| Formula | System | Method | Remark | Result |
|---|---|---|---|---|
| CH3CH(CH3)OH(a) → CH3CH(CH3)O(a) + H(a) on Ru(0001) precovered with 2.9 trimethylenemethane/nm² | 1.02 nm² cell, tmm: trimethylenemethane | harmonic transition-state theory on RPBE//rev-vdW-DF2 | may be too fast, as any rise to the separated fragments isn't counted; the reactant is unbound in this method, so this means little | log10 of the forward rate constant in s⁻¹ (200 °C) -11.0; log10 of the forward rate constant in s⁻¹ (300 °C) -7.2; log10 of the forward rate constant in s⁻¹ (400 °C) -4.5 |
| step with initial state cyclo[C(O)CCCHCHCH]* and final state CCCHCHCHCO* on Ir (100) | - | harmonic transition-state theory on optB88-vdW//rev-vdW-DF2 | the same calculation in rev-vdW-DF2 missed its lab check on barriers | log10 of the forward rate constant in s⁻¹ (200 °C) 5.6; log10 of the forward rate constant in s⁻¹ (300 °C) 6.9; log10 of the forward rate constant in s⁻¹ (400 °C) 7.9; log10 of the backward rate constant in s⁻¹ (300 °C) 2.0 |
| bond cleavage in CH3CH(CH3)OH* to yield CH3CH(CH2)OH* and H* on Rh(111) with an acetylacetonate adlayer of 1.9 ligands nm⁻² | 1.57 nm² cell, acac: acetylacetonate | harmonic transition-state theory on rev-vdW-DF2 | this method missed its lab check on clean surfaces' barriers; may be too fast, as any rise to the separated fragments isn't counted | log10 of the forward rate constant in s⁻¹ (200 °C) 5.5; log10 of the forward rate constant in s⁻¹ (300 °C) 6.8; log10 of the forward rate constant in s⁻¹ (400 °C) 7.7 |